DFT results

| Formula | Space group | System | Theory | Result |
|---|---|---|---|---|
| Ta2Cr2AlC3 | P63/mmc | +0.5% biaxial strain in the (0001) plane | DFT (PBEsol) | mean density of states in a window of roughly ±0.4 eV centred on EF 0.490 states/eV per atom; electron spin polarization in an energy window around EF 8.55 %; largest local magnetic moment (spin contribution) 0.918 μ_B; energy relative to the unstrained structure 0.798 meV per atom; average in-plane stress (tensile positive) 2.030 GPa |
| Al3Ni2Ru4Ti3 | P-3m1 | P-3m1 site ordering, fraction of unlike pairs = 67% | DFT-LDA | mean density of states in a window of roughly ±0.4 eV centred on EF 0.494 states/eV per atom |